DFT results

According to r2SCAN, BaPtSb (I41md) has a formation energy of -1.09 eV/atom.

At the r2SCAN level, Ni5Fe4S4 (I4/m) shows a formation energy of -0.25 eV/atom.